Calculated properties

With PBEsol, we obtain for Li2MnO3 (C2/m) (remark: not the ground state) an average distance from the Mn site to its 3 nearest neighbors of 1.681 Å.